First-principles data

Formula, Symmetry, Case, Theory, Remark, ΔH_f (E_F = E_VBM + E_g/2) [eV], Equilibrium charge state for a mid-gap Fermi level [e]
zinc-blende BP, F-43m, "Al_B, with the pure elements as reservoirs", rev-vdW-DF2 with HSE06 band edges, not checked against measurements, 2.07, 0.00